Simulation summary

As1 Ba3 O2 P1 Se6 (No. 156) by vdW-DF-C09 => formation energy -1.47 eV per atom